At the r2SCAN meta-GGA level, SiC (space group F-43m) (tensile loading in the [100] direction, uniaxial stress state) shows a bond distance r_Si–C (bond with the largest elongation, ε_tensile = 12.5%) of 1.944 Å, a bond distance r_Si–C (bond with the largest elongation, ε_tensile = 15%) of 1.959 Å, a bond distance r_Si–C (bond with the largest elongation, ε_tensile = 17.5%) of 1.975 Å, a bond distance r_Si–C (bond with the largest elongation, ε_tensile = 20%) of 1.993 Å, a bond distance r_Si–C (bond with the largest elongation, ε_tensile = 22.5%) of 2.011 Å and a bond distance r_Si–C (bond with the largest elongation, ε_tensile = 25%) of 2.031 Å.